First-principles data

Calculations on the (11-20) ordered Sn<sub>0.25</sub>Si<sub>0.75</sub> surface [P3m1] (d<sub>slab</sub> = 8.0 Å, hydrogen termination) with HSE yield a theoretical smallest direct gap of 2.556 eV.
Calculations on AlGaSbAs [R3m] with HSEsol yield a theoretical smallest direct gap of 1.047 eV.
With HSE, we obtain for the (11-20) surface of SrBi2O6 [P-31m] (8.4 Å film) a theoretical smallest direct gap of 2.322 eV.
With GGA-PBEsol, we obtain for a (001) slab of CsSrBr<sub>3</sub> (cesium strontium bromide) [Pnma] (12.1 Å thin film) a theoretical smallest direct gap of 4.051 eV.
Calculations on Ga2Al2GeO8 [C2/m] with HSE06@PBE yield a theoretical smallest direct gap of 5.004 eV.
With DFT-LDA, we obtain for a (100) slab of LiGaS<sub>2</sub> (lithium gallium sulfide) [Pmn2<sub>1</sub>] (13.3 Å thin film) a theoretical smallest direct gap of 2.331 eV. Experimentally, bulk LiGaS2 (Pna21) has a band gap of 4.15 eV.
Calculations on the (010) monoclinic NaOH surface (10.1 Å thin film) with AM05 yield a theoretical smallest direct gap of 3.163 eV.
Calculations on the (010) ordered Cd<sub>0.5</sub>Zn<sub>0.5</sub>O surface [Cm] (5.1 Å thin film) with HSE yield a theoretical smallest direct gap of 2.412 eV.